DFT results

Compound	Symmetry	Case	Method	Remark	Result	experiment
wurtzite AlN	P63mc	(10-10) surface, 10.8 Å film	SCAN	-	ionization energy 5.86 eV	AlN (P63mc): ionisation energy = 9.5 eV (air-exposed epitaxial film, unchanged after sputter and anneal, synchrotron ARUPS)
monoclinic Ni₂WMoTi₄Si₈	Cm	-	PBEsol	-	ρ_calc 6.072 g/cc; average nearest-neighbor distance 2.371 Å; cell parameter a 9.536 Å; b 7.098 Å; length of lattice vector c 7.561 Å; conventional unit-cell parameter β 119.6 degrees	-
Co	-	film, in (111) orientation,, thickness of about 8 Å, with substitution of the outermost Co by Pt	PBEsol	-	average nearest-neighbor distance 2.421 Å; out-of-plane distance between the outermost atoms 6.461 Å; minimum distance d_min from a substitution site to any atom in the rest of the slab 2.673 Å	-
AlCu intermetallic	-	film, in (001) orientation,, ~13 Å thick, indexed on the ordered crystal's axes, outermost Cu replaced by Au	r2SCAN	-	near-Fermi-level density of states (DOS, window half-width ≈ 0.2 eV) 0.275 states/eV per atom	-
GaAlNAs	P3m1	(11-20) surface, 3.6 Å film	PBEsol	-	ionization energy 5.52 eV	-
trigonal indium aluminum arsenide (In₅AlAs₆)	P3m1	lead substitutional on indium (site 1 of 5), substituted fraction x = 1/15	r2SCAN0	doubtful	total spin magnetic moment of the cell 0.500 μ_B; largest local magnetic moment (spin contribution) 0.048 μ_B	-
Cs2AgGaF6	Fm-3m	(110) surface, 6.4 Å film	PBE+D3	-	electron affinity χ 3.57 eV	-
tetragonal Cd₄YSbS₄	P4/mmm	-	PBE	-	ρ_calc 5.175 g/cc; average nearest-neighbor distance 2.735 Å; cell parameter a 5.402 Å; length of lattice vector c 8.670 Å; average nearest-neighbor distance around S (CN = 4) 2.696 Å	-
orthorhombic magnesium zinc oxide (Mg₃ZnO₄)	Cmmm	neutral zinc monovacancy, 32-atom simulation cell, with respect to the elemental phases	PET-OMat-S (machine-learned potential)	-	defect formation enthalpy ΔH_f 4.97 eV	-
CuPt-ordered Ga₂PAs	-	(11-20)-oriented surface, film thickness 8.0 Å	PBE	-	average nearest-neighbor distance 2.379 Å; z_max − z_min of the slab's atomic positions 6.658 Å; minimum interatomic distance 2.325 Å	-
trigonal indium gallium antimonide (InGaSb₂)	P3m1	-	PBE	-	lowest optical-branch frequency at the BZ center (negative for an imaginary mode) 32.78 1/cm	-
orthorhombic Cd₃S₂Se	Imm2	(010)-oriented surface, film thickness 12.6 Å	r2SCAN	-	electron affinity χ 4.35 eV	-